Calculated properties

According to r2SCAN + spin-orbit coupling, free carriers (electrons) in Ag2CuAsSe4 (space group No. 82) (remark: The undoped crystal's own electrons and holes change the coefficient by 10 μV/K or more up to 10¹⁹ per cm³ at 300 K, up to 10²⁰ at 600 K and up to 10²⁰ at 900 K, and the second set's often at heavier doping and lower temperature too. Those values hang on the gap, and on giving electrons and holes the same relaxation time. r2SCAN can close a real gap. HSE06 gives these bands a gap of 0.41 eV) has a Seebeck coefficient at 300 K and a carrier concentration of 1e+18 cm⁻³ of -71 μV/K, a Seebeck coefficient at 300 K and a carrier concentration of 1e+19 cm⁻³ of -133 μV/K, a Seebeck coefficient at 300 K and a carrier concentration of 1e+20 cm⁻³ of -83 μV/K and a Seebeck coefficient at 300 K and a carrier concentration of 1e+21 cm⁻³ of -31 μV/K.
At the r2SCAN meta-GGA level, the platinum selenide Pt5Se4 (space group No. 14) (T = 300 K) shows a third- to second-order force ratio F3/F2 in percent at classical thermal displacements of 16, a Γ_4ph as a percentage of Γ_total for heat-carrying phonons of 5 and a percentage of κ_lat carried by phonon coherences of 2.
At the r2SCAN meta-GGA level, Ba4GeP (space group No. 123) shows a centroid of the Ba-projected phonon DOS of 65 cm^-1, a centroid of the Ge-projected phonon DOS of 103 cm^-1 and a centroid of the P-projected phonon DOS of 164 cm^-1.
According to r2SCAN meta-GGA, Ba2PN3 (space group No. 2) has a distance to the convex hull of 0.0 meV per atom, an E_coh of 4.75 eV per atom and a density of 5.58 g/cm3.
According to HSE06 + spin-orbit coupling, p-type conduction in indium beta-alumina (InAl11O17) has a Seebeck coefficient at 900 K and a carrier concentration of 1e+18 cm⁻³ of 767 μV/K, a Seebeck coefficient at 900 K and a carrier concentration of 1e+19 cm⁻³ of 569 μV/K, a Seebeck coefficient at 900 K and a carrier concentration of 1e+20 cm⁻³ of 370 μV/K and a Seebeck coefficient at 900 K and a carrier concentration of 1e+21 cm⁻³ of 164 μV/K.
At the PBEsol + spin-orbit coupling level, Y3IrPt2Sn3 (space group P-62m) shows a Drude plasma frequency of 3.3 eV, a vF,rms of 0.43 ×10⁶ m/s, a ħω_ln of 12 meV, a coupling-weighted RMS phonon energy of 15 meV, a λ⟨ω²⟩ of 59 meV² and a phonon energy at which the cumulative electron-phonon coupling λ(ω) reaches half its total of 14 meV.
At the r2SCAN meta-GGA level, Sr3In11 intermetallic (space group No. 71) shows a Drude plasma frequency of 4.3 eV, a vF,rms of 0.75 ×10⁶ m/s, a total density of states at EF (spin up + spin down) of 0.36 per eV per atom, an electron-phonon coupling parameter λep of 0.58, a transport electron-phonon coupling constant of 0.58 and a phonon energy at which the cumulative transport electron-phonon coupling reaches half its total of 6.6 meV.
At the r2SCAN + spin-orbit coupling level, p-type conduction in CdIn2GeAs4 (space group No. 121) (remark: The undoped crystal's own electrons and holes change the coefficient by 10 μV/K or more up to 10¹⁸ per cm³ at 300 K, up to 10¹⁹ at 600 K and up to 10¹⁹ at 900 K, and the second set's often at heavier doping and lower temperature too. Those values, of which some even have their sign reversed, hang on the gap, and on giving electrons and holes the same relaxation time. r2SCAN usually makes a gap too narrow. HSE06 gives these bands a gap of 0.44 eV) shows a maximum PF/τ at 300 K with a Seebeck coefficient of at least 100 μV/K in magnitude of 6.2 ×10¹⁰ W/(m K² s) and a maximum PF/τ at 600 K with a Seebeck coefficient of at least 100 μV/K in magnitude of 27 ×10¹⁰ W/(m K² s).
At the r2SCAN meta-GGA level, Ag2BeSiSe4 (space group I-4) shows a phonon cut-off frequency ν_max of 492 cm^-1, a highest zone-center longitudinal optical phonon frequency of 489 cm^-1, an arithmetic mean of the phonon frequencies of 194 cm^-1, a Debye temperature from the mean phonon frequency of 372 K, a maximum phonon gap width Δω_max of 153 cm^-1 and a phonon zero-point energy EZP of 36.1 meV per atom.
At the r2SCAN+rVV10 level, the yttrium copper telluride YCuTe2 (space group No. 156) shows a mean on-site interatomic force constant (IFC) for Y of 100 N/m, a mean on-site interatomic force constant (IFC) for Cu of 60 N/m and a mean on-site interatomic force constant (IFC) for Te of 109 N/m.
According to r2SCAN meta-GGA, chalcopyrite silver indium sulfide (remark: signs depend on the cell's orientation) has a piezoelectric coefficient d14 of 16.8 pC/N and a piezoelectric coefficient d36 of 12.0 pC/N.
At the r2SCAN+rVV10 level, Ba2HfTe2S2 (space group No. 139) (T = 300 K) shows a 50% quantile of the κL-weighted phonon frequency distribution of 44 cm^-1 and a 90% quantile of the κL-weighted phonon frequency distribution of 133 cm^-1.
At the r2SCAN meta-GGA level, Ag2ZnGeS4 (space group No. 31) (remark: signs depend on the cell's orientation) shows a piezoelectric stress coefficient e15 of -0.12 C/m², a piezoelectric stress coefficient e24 of -0.21 C/m², a piezoelectric stress coefficient e31 of -0.09 C/m², a piezoelectric stress coefficient e32 of -0.19 C/m² and a piezoelectric stress coefficient e33 of 0.31 C/m².
According to r2SCAN meta-GGA, ordered BeGeAs0.5P1.5 (space group No. 5) has a stiffness coefficient c11 of 177 GPa, a stiffness coefficient c12 of 53.0 GPa, a stiffness coefficient c13 of 34.0 GPa, a stiffness coefficient c22 of 155 GPa, a stiffness coefficient c23 of 54.3 GPa and a stiffness coefficient c33 of 173 GPa.
According to r2SCAN meta-GGA, Ca2(CO3)F2 (space group No. 60) has a F_vib(50 K) of 81 meV per atom, a F_vib(100 K) of 79 meV per atom, a F_vib(200 K) of 69 meV per atom, a F_vib(298 K) of 52 meV per atom, a F_vib(600 K) of -36 meV per atom and a F_vib(1000 K) of -204 meV per atom.
At the r2SCAN+U level, SrFeIrO6 (space group P312) shows a specific heat cv at 298 K of 0.401 J/(g K).